DFT results

| Compound | Space group | Case | lab value | Method | Remark | Result |
|---|---|---|---|---|---|---|
| CrZrTaC3 (chromium zirconium tantalum carbide) | Imm2 | - | - | MACE-MPA-0 (machine-learned potential) | without LO-TO splitting | highest zone-center phonon 650 cm⁻¹ |
| Ag4Al3 | Immm | (100) surface, 4.6 Å film | - | r2SCAN+SOC | doubtful: it includes the strain energy of another functional's geometry | surface energy 1.12 J/m² |
| intermetallic Y4Co4Ga | C2/m | - | - | HSE12s | - | density of states within about 0.4 eV of the Fermi level 0.533 states/eV per atom |
| ordered Ta1.5Nb0.5O5 | Cm | N-on-O substitution (site 8 of 8), 5% N substitution | - | TASK | - | net spin moment of the cell 0.996 μB; largest spin moment on one atom 0.605 μB |
| (11-20) ordered Mg0.25Zn0.75Se0.75Te0.25 surface | P3m1 | film thickness 10.3 Å | - | HSE | - | mean distance to the nearest neighbour 2.468 Å; distance between the film's outermost nuclei 9.028 Å; shortest distance between two atoms 2.374 Å |
| (11-20) ordered Cd0.5Hg0.5Te surface | P3m1 | film thickness 9.2 Å | - | GGA-PBEsol | - | theoretical smallest direct gap 1.176 eV |
| Ag13In2 | P-1 | (100) surface, 9.9 Å film | - | r²SCAN | - | mean distance to the nearest neighbour 2.837 Å; distance between the film's outermost nuclei 9.437 Å; shortest distance between two atoms 2.792 Å |
| Pt2Au | P-3m1 | (0001) surface, 13.9 Å film | - | SG4 | - | theoretical band gap 0.00 eV |
| intermetallic Pt4CuGa | C2/m | - | - | mBEEF | doubtful: it includes the strain energy of another functional's geometry | formation energy -0.36 eV per atom |
| La2InGa | Fm-3m | (110) surface, 10.8 Å film | - | rev-vdW-DF2 | - | work function 3.08 eV |
| intermetallic TiW7 | P4/mmm | vanadium-on-Ti substitution, 1 of 4 replaced | - | r2SCAN+SOC | - | substitution energy 0.02 eV |
| Ru4NiSi5 (ruthenium nickel silicide) | C2/m | (100) slab, film thickness 11.7 Å | - | TM | - | density of states within about 0.2 eV of the Fermi level 0.365 states/eV per atom |
| RuO2 (ruthenium oxide) | C2/m | (001) slab, film thickness 10.8 Å | - | r²SCAN | - | surface energy 1.11 J/m² |
| VTaGe (vanadium tantalum germanide) | P-62m | - | - | r²SCAN | - | density of states within about 0.4 eV of the Fermi level 0.359 states/eV per atom; spin polarisation near the Fermi level -16.89 %; largest spin moment on one atom 1.393 μB |
| V12CuGe3 (vanadium copper germanide) | Pmmm | - | - | r²SCAN | - | density of states within about 0.4 eV of the Fermi level 1.214 states/eV per atom |
| NbW3S7Se | Cm | Cl-on-S substitution (site 4 of 7), 1 of 14 replaced | - | r²SCAN | - | density of states within about 0.4 eV of the Fermi level 0.171 states/eV per atom |
| TaPt | P4/nmm | (110) surface, 11.8 Å film | - | SCAN+rVV10 | doubtful: it includes the strain energy of another functional's geometry | surface energy 2.39 J/m² |
| (010) ordered GaP0.5As0.5 surface | P21/m | film thickness 13.7 Å | - | HSE | - | surface energy 0.79 J/m² |
| CaIn2SnO6 (calcium indium tin oxide) | R3 | neutral vacancy on the In sublattice (site 1 of 2), cell size N_atoms = 30 | - | DD-r2SCANH | doubtful: the cell, or its vacuum, may be too small for this result | theoretical widest gap near the Fermi level 2.648 eV; theoretical gap between filled and empty levels 2.648 eV; largest spin moment on one atom 0.860 μB |
| La3Si2N3O4 | I-4m2 | neutral N vacancy (site 1 of 2), 48-atom cell, from the pure elements | - | GGA-PBEsol | - | formation energy 2.90 eV |
| (100) SrRu2SiP surface | I4mm | film thickness 6.2 Å | - | HSEsol | - | theoretical band gap 0.00 eV |
| (111) Cs2PoI6 surface | Fm-3m | film thickness 20.3 Å | - | GAM | - | theoretical band gap 1.58 eV |
| stannite-type Cu2HgSnTe4 | - | - | a = 6.191, c = 12.263 Å (stannite, 300 K) | r²SCAN | - | lattice constant a 6.263 Å; lattice constant c 12.35 Å |
| PdAu6Sn | P-6m2 | neutral Au vacancy (site 2 of 2), 24-atom cell | - | r²SCAN | - | density of states within about 0.4 eV of the Fermi level 0.324 states/eV per atom |
| BaO (barium oxide) | - | thin (10-10)-oriented layer, ~8 Å thick | - | GGA-PBEsol | - | electron affinity 1.13 eV |
| NbMoS2Se2 | P-6m2 | neutral vacancy on the Mo sublattice, cell size N_atoms = 24 | - | vdW-DF-C09 | - | density of states within about 0.4 eV of the Fermi level 0.699 states/eV per atom |
| Co4Pd8Ni3Pt | R3m | - | - | GGA-PBEsol | - | density 11.67 g/cm³; mean distance to the nearest neighbour 2.530 Å; lattice constant a 5.304 Å; lattice constant c 25.55 Å; mean distance from Ni to its 12 nearest neighbours 2.600 Å; mean distance from Pt to its 12 nearest neighbours 2.627 Å |
| ZnGeO3 | Pnma | P substituting for Zn, 25% P | - | mBJ | - | net spin moment of the cell 1 μB; largest spin moment on one atom 0.371 μB |
| (101) intermetallic La5Ag4Cu surface | P4/mmm | film thickness 7.2 Å | - | HSE | - | work function 3.00 eV |
| (001) intermetallic VIr2Al8 surface | Immm | film thickness 11.1 Å | - | GGA-PBEsol | - | work function 4.69 eV |
| intermetallic Sc2FeAu | P4/mmm | neutral antisite Au on the Fe sublattice, cell size N_atoms = 32 | - | HSE | - | density of states within about 0.4 eV of the Fermi level 0.387 states/eV per atom |
| MgScTaO5 (magnesium scandium tantalum oxide) | Amm2 | N-on-O substitution (site 2 of 6), 1 of 30 replaced | - | SevenNet-l3i5+D3(BJ) (machine-learned potential) | - | substitution energy 4.18 eV |